Formula  Space group  Method  Remark  Maximum zone-center phonon frequency (no LO-TO splitting) [cm-1]
Si5C3Ge2  P3m1  PET-MAD-S 1.6 (machine-learned potential)  without LO-TO splitting  849
As2Be2Mg  No. 164  LDA  without LO-TO splitting  489